According to DFT-r2SCAN, the (010) surface of MnCo2 in Cmcm (6.3 Å slab) (remark: doubtful: it includes the strain energy of another functional's geometry) has a surface energy of 2.04 J/m2.

At the DFT-HSE06 level, the (100) surface of Hf2TaSi2 in P4/mbm (13.6 Å slab) shows a calculated band gap of 0.00 eV.

At the DFT-HSE06 level, the (0001) surface of IrAl3 in P63/mmc (7.7 Å film) shows a density of states within about 0.2 eV of the Fermi level of 0.543 states/eV per atom.

At the GW (G₀W₀@r2SCAN) level, orthorhombic perovskite BaTiO3 shows a calculated widest gap near the Fermi level of 3.803 eV and a calculated gap between filled and empty levels of 3.803 eV. As measured, BaTiO3 (tetragonal, P4mm) has a band gap of 3.2 eV (approximate).